{"compound": "near-interface O interstitial in the o-Hf₀.₅Zr₀.₅O₂(100)/a-SiO₂ stack", "system": "0.2 Å into the orthorhombic Hf0.5Zr0.5O2 from interface 1, bonded to 1 Hf + 2 Zr at charge +1, bonded to 1 Hf + 2 Zr at charge -2", "method": "HSE", "remark": "one site in one model; the defect moves or rebonds away from this site; this method missed its lab check; includes rebonding", "mass-weighted atomic displacement on charge capture or emission, ΔQ (0/-2) [amu^½ Å]": 11.9}
{"compound": "monoclinic hafnia", "space_group": "P2₁/c", "system": "tungsten-hydrogen pair (W_Hf–Hᵢ), total magnetic moment 2 μB for q = -1 and 1 μB for q = -2, metastable configuration at q = -1", "method": "HSE", "mass-weighted structural difference ΔQ = (Σ mi ΔR_i²)^½ between charge states -1 and -2 [amu^½ Å]": 5.74, "maximum atomic displacement between charge states -1 and -2 [Å]": 0.57}
{"compound": "h-boron nitride", "space_group": "P6₃/mmc", "system": "nitrogen-site carbon (C_N), total spin moment of 0 μB in the +1 charge state and 1 μB in the 0 charge state", "method": "HISS", "mass-weighted structural difference ΔQ = (Σ mi ΔR_i²)^½ between charge states +1 and 0 [amu^½ Å]": 0.65, "maximum atomic displacement between charge states +1 and 0 [Å]": 0.05}
{"compound": "C", "space_group": "Fd-3m", "system": "interstitial C, net spin 1 μB at charge -1 and 0 μB at charge -2, in a metastable form at charge -1", "method": "DD-r2SCAN", "mass-weighted structural difference ΔQ = (Σ mi ΔR_i²)^½ between charge states -1 and -2 [amu^½ Å]": 0.28, "maximum atomic displacement between charge states -1 and -2 [Å]": 0.03}
{"compound": "tetragonal STO", "space_group": "I4/mcm", "system": "titanium-site copper (Cu_Ti), total spin moment of 0 μB in the +1 charge state and 1 μB in the 0 charge state", "method": "HSE", "remark": "depends on the cell's size; may include a distortion of the host itself", "mass-weighted structural difference ΔQ = (Σ mi ΔR_i²)^½ between charge states +1 and 0 [amu^½ Å]": 3.23, "maximum atomic displacement between charge states +1 and 0 [Å]": 0.16}
{"compound": "ordered Hf₀.₅Zr₀.₅O₂", "space_group": "Pc", "system": "silicon-vacancy pair (Si_Hf–V_O), O site, CN = 2 Hf + 2 Zr, ⟨d⟩ = 2.19 Å, M = 1 μB (q = +1) and 0 μB (q = 0), metastable geometry for q = 0", "method": "DD-r2SCAN", "remark": "one charge is never the lowest (negative U)", "mass-weighted structural difference ΔQ = (Σ mi ΔR_i²)^½ between charge states +1 and 0 [amu^½ Å]": 2.26, "maximum atomic displacement between charge states +1 and 0 [Å]": 0.11}
{"compound": "wurtzite GaN", "space_group": "P63mc", "system": "Mg on Ga's site next to a vacancy of N, net spin 0 μB at charge +2 and 1 μB at charge +1", "method": "HISS", "remark": "one charge is never the lowest (negative U)", "mass-weighted structural difference ΔQ = (Σ mi ΔR_i²)^½ between charge states +2 and +1 [amu^½ Å]": 3.68, "maximum atomic displacement between charge states +2 and +1 [Å]": 0.23}
{"compound": "monoclinic InGaZnO₄ (IGZO)", "space_group": "P2/m", "system": "tin-vacancy pair (Sn_Ga–V_Ga), ordered-cation model, N↑ − N↓ equivalent to 1 μB at q = +1 and 2 μB at q = 0, q = +1 not in its lowest-energy configuration but a metastable one", "method": "HISS", "remark": "may be a broken-symmetry spin state; one charge is never the lowest (negative U); the spin is unsure", "mass-weighted structural difference ΔQ = (Σ mi ΔR_i²)^½ between charge states +1 and 0 [amu^½ Å]": 3.05, "maximum atomic displacement between charge states +1 and 0 [Å]": 0.16}
{"compound": "rutile stannic oxide", "system": "tin-site mercury (Hg_Sn), total spin moment of 1 μB in the +1 charge state and 2 μB in the 0 charge state", "method": "DD-r2SCAN", "mass-weighted structural difference ΔQ = (Σ mi ΔR_i²)^½ between charge states +1 and 0 [amu^½ Å]": 1.65, "maximum atomic displacement between charge states +1 and 0 [Å]": 0.13}
{"compound": "β-Si3N4", "space_group": "P63/m", "system": "B on Si's site next to O on N's site, on the N site with 3 Si neighbours at a mean 1.73 Å, net spin 0 μB at charge 0 and 1 μB at charge -1", "method": "r²SCAN", "remark": "one charge is never the lowest (negative U)", "mass-weighted structural difference ΔQ = (Σ mi ΔR_i²)^½ between charge states 0 and -1 [amu^½ Å]": 1.38, "maximum atomic displacement between charge states 0 and -1 [Å]": 0.35}
{"compound": "HfSiO4", "space_group": "I41/amd", "system": "Ge on Hf's site, net spin 1 μB at charge -1 and 0 μB at charge -2", "method": "HISS", "remark": "one charge is never the lowest (negative U)", "mass-weighted structural difference ΔQ = (Σ mi ΔR_i²)^½ between charge states -1 and -2 [amu^½ Å]": 3.61, "maximum atomic displacement between charge states -1 and -2 [Å]": 0.29}
{"compound": "cubic yttria", "space_group": "Ia3̄", "system": "yttrium-site bismuth (Bi_Y), 6-fold O-coordinated Y site, mean distance 2.28 Å, total magnetic moment 0 μB for q = 0 and 1 μB for q = -1", "method": "HSE", "remark": "one charge is never the lowest (negative U)", "mass-weighted structural difference ΔQ = (Σ mi ΔR_i²)^½ between charge states 0 and -1 [amu^½ Å]": 4.73, "maximum atomic displacement between charge states 0 and -1 [Å]": 0.29}
{"compound": "interstitial H atom near the interface of a GeO₂ layer on Ge(111)", "system": "within amorphous GeO₂, 2.2 Å off interface 1, attached to 1 O in charge state q = +1, to 1 O in charge state q = -1", "method": "HSE", "remark": "one site in one model; the H stays a proton, with its electrons on the stack's own atoms; this method missed its lab check; includes rebonding", "mass-weighted atomic displacement on charge capture or emission, ΔQ (+1/-1) [amu^½ Å]": 19.2}
{"compound": "diamond cubic silicon", "system": "germanium-nitrogen pair (Ge_Si–N_Si), total spin moment of 0 μB in the +1 charge state and 1 μB in the 0 charge state", "method": "HSE", "mass-weighted structural difference ΔQ = (Σ mi ΔR_i²)^½ between charge states +1 and 0 [amu^½ Å]": 4.10, "maximum atomic displacement between charge states +1 and 0 [Å]": 0.47}
{"compound": "4H-silicon carbide", "system": "nitrogen-vacancy pair (N_C–V_C), C h site and C k site, spin polarization 0 μB at q=+3, 1 μB at q=+2, metastable atomic arrangement at q=+2", "method": "HSE", "remark": "the pair isn't bound at some charges", "mass-weighted structural difference ΔQ = (Σ mi ΔR_i²)^½ between charge states +3 and +2 [amu^½ Å]": 1.74, "maximum atomic displacement between charge states +3 and +2 [Å]": 0.21}
{"compound": "zinc-blende SiGe", "space_group": "F-43m", "system": "Au on Si's site, an ordered alloy, net spin 2 μB at charge +1 and 1 μB at charge 0", "method": "r²SCAN", "remark": "the spin is unsure", "mass-weighted structural difference ΔQ = (Σ mi ΔR_i²)^½ between charge states +1 and 0 [amu^½ Å]": 1.77, "maximum atomic displacement between charge states +1 and 0 [Å]": 0.07}
{"compound": "alpha-quartz SiO2", "space_group": "P3221", "system": "F on O's site next to Sn on Si's site, net spin 1 μB at charge 0 and 0 μB at charge -1, in a metastable form at charge 0", "method": "HISS", "remark": "it has rearranged away from the named sites", "mass-weighted structural difference ΔQ = (Σ mi ΔR_i²)^½ between charge states 0 and -1 [amu^½ Å]": 6.37, "maximum atomic displacement between charge states 0 and -1 [Å]": 0.70}
{"compound": "an As vacancy near the interface of pseudomorphic In0.5Al0.5As on In0.5Ga0.5As(001)", "system": "0.7 Å into the In0.5Ga0.5As from interface 1, at a site bonded to 1 Al + 1 Ga + 2 In", "method": "HSE", "remark": "one site in one model; one charge is only metastable; this method missed its lab check; includes rebonding", "mass-weighted atomic displacement on charge capture or emission, ΔQ (+3/+1) [amu^½ Å]": 18.1}
{"compound": "A-type lanthana", "system": "lanthanum-site vanadium, total spin moment of 0 μB in the +2 charge state and 1 μB in the +1 charge state", "method": "HSE", "mass-weighted structural difference ΔQ = (Σ mi ΔR_i²)^½ between charge states +2 and +1 [amu^½ Å]": 2.99, "maximum atomic displacement between charge states +2 and +1 [Å]": 0.19}
{"compound": "Zn on Hf's site near the interface of amorphous HfO2 on amorphous In3GaZn2O8", "system": "5.4 Å into the amorphous HfO2 from interface 1, at a site bonded to 6 O", "method": "HSE", "remark": "one site in one model; involves a charge at which the stack's own anions bond to each other; this method missed its lab check; includes rebonding", "mass-weighted atomic displacement on charge capture or emission, ΔQ (0/-2) [amu^½ Å]": 13.9}
{"compound": "substitutional Ga on an Hf site near the amorphous HfO₂/amorphous InGaZnO₄ interface", "system": "1.7 Å deep in the a-HfO₂ layer measured from interface 2, bonded to 6 O", "method": "HSE", "remark": "one site in one model; involves a charge at which the stack's own anions bond to each other; this method missed its lab check; includes rebonding", "mass-weighted atomic displacement on charge capture or emission, ΔQ (+1/-1) [amu^½ Å]": 11.8}
{"compound": "cubic ZnTe (zinc telluride)", "space_group": "F4̄3m", "system": "tellurium-site chlorine (Cl_Te), total spin moment of 1 μB in the 0 charge state and 0 μB in the -1 charge state", "method": "HSE", "remark": "one charge is never the lowest (negative U)", "mass-weighted structural difference ΔQ = (Σ mi ΔR_i²)^½ between charge states 0 and -1 [amu^½ Å]": 16.41, "maximum atomic displacement between charge states 0 and -1 [Å]": 1.36}
{"compound": "interstitial oxygen near the interface between amorphous HfO₂ and monolayer MoS₂", "system": "0.1 Å into the monolayer MoS2 from interface 1, bonded to 1 S at charge 0, bonded to 1 H + 1 Hf at charge -2", "method": "HSE06+D3(BJ)", "remark": "one site in one model; a metastable level; the defect moves or rebonds away from this site; this method missed its lab check; includes rebonding", "mass-weighted atomic displacement on charge capture or emission, ΔQ (-1/-2) [amu^½ Å]": 8.5}
{"compound": "rutile germania", "space_group": "P4₂/mnm", "system": "germanium-site osmium (Os_Ge), total spin moment of 0 μB in the +2 charge state and 1 μB in the +1 charge state", "method": "HSE", "mass-weighted structural difference ΔQ = (Σ mi ΔR_i²)^½ between charge states +2 and +1 [amu^½ Å]": 0.88, "maximum atomic displacement between charge states +2 and +1 [Å]": 0.04}
{"compound": "monoclinic zirconium dioxide", "space_group": "P2₁/c", "system": "interstitial zirconium (Zrᵢ), total spin moment of 1 μB in the +3 charge state and 0 μB in the +2 charge state", "method": "DD-r2SCAN", "mass-weighted structural difference ΔQ = (Σ mi ΔR_i²)^½ between charge states +3 and +2 [amu^½ Å]": 2.20, "maximum atomic displacement between charge states +3 and +2 [Å]": 0.15}
{"compound": "interstitially incorporated C close to where the SiO₂ film meets the 4H-SiC(112̄0) substrate", "system": "a-SiO₂, distance to interface 2 = 2.5 Å, q = +2: bonds to 2 O + 1 Si, q = -2: bonds to 2 O + 1 Si", "method": "HSE", "remark": "one site in one model; one charge is only metastable; includes a wider rearrangement of the stack; its rebonding leaves an atom further out short of a bond; the defect moves or rebonds away from this site; not converged with the cell's size; this method missed its lab check", "mass-weighted atomic displacement on charge capture or emission, ΔQ (+2/+1) [amu^½ Å]": 1.7}
{"compound": "substitutional Zn on an Hf site near the amorphous HfO₂/amorphous InGa₃Zn₂O₈ interface", "system": "5.6 Å deep in the a-HfO₂ layer measured from interface 2, bonded to 7 O", "method": "HSE", "remark": "one site in one model; the glass itself may hold the carrier; includes a wider rearrangement of the stack; involves a charge at which the stack's own anions bond to each other; not converged with the cell's size; this method missed its lab check; includes rebonding", "mass-weighted atomic displacement on charge capture or emission, ΔQ (+2/0) [amu^½ Å]": 17.8}
{"compound": "alpha-aluminum oxide", "system": "fluorine-vacancy pair (F_O–V_O), total spin moment of 0 μB in the -1 charge state and 1 μB in the -2 charge state", "method": "HISS", "remark": "the same atoms are lower as another defect", "mass-weighted structural difference ΔQ = (Σ mi ΔR_i²)^½ between charge states -1 and -2 [amu^½ Å]": 1.97, "maximum atomic displacement between charge states -1 and -2 [Å]": 0.22}
{"compound": "anatase TiO2", "space_group": "I41/amd", "system": "Bi on Ti's site, net spin 1 μB at charge 0 and 0 μB at charge -1", "method": "HISS", "remark": "one charge is never the lowest (negative U)", "mass-weighted structural difference ΔQ = (Σ mi ΔR_i²)^½ between charge states 0 and -1 [amu^½ Å]": 1.54, "maximum atomic displacement between charge states 0 and -1 [Å]": 0.12}
{"compound": "diamond-cubic germanium", "space_group": "Fd3̄m", "system": "arsenic–vacancy pair (As_Ge–V_Ge), total spin moment of 1 μB in the 0 charge state and 0 μB in the -1 charge state", "method": "HSE", "remark": "the spin is unsure; depends on the cell's size", "mass-weighted structural difference ΔQ = (Σ mi ΔR_i²)^½ between charge states 0 and -1 [amu^½ Å]": 2.73, "maximum atomic displacement between charge states 0 and -1 [Å]": 0.22}
{"compound": "hydrogen interstitial near the heterointerface of an amorphous Al₂O₃ film on amorphous Si₃N₄", "system": "within amorphous Si₃N₄, 4.0 Å off interface 2, attached to 1 N in charge state q = +1, to 1 N in charge state q = -1", "method": "HSE", "remark": "one site in one model; one charge is only metastable; the H stays a proton, with its electrons on the stack's own atoms; this method missed its lab check; includes rebonding", "mass-weighted atomic displacement on charge capture or emission, ΔQ (+1/0) [amu^½ Å]": 10.8}
{"compound": "V_O near the interfaces of a Hf₀.₅Zr₀.₅O₂/SiO₂ bilayer on Si(001)", "system": "2.2 Å deep in a-SiO₂ on the lower Si(001) face, interface 4, 2 Si neighbours", "method": "HSE", "remark": "one site in one model; one charge is only metastable; a nearby site is lower; a lower state of another sort isn't counted; this method missed its lab check; includes rebonding", "mass-weighted atomic displacement on charge capture or emission, ΔQ (+2/+1) [amu^½ Å]": 7.1}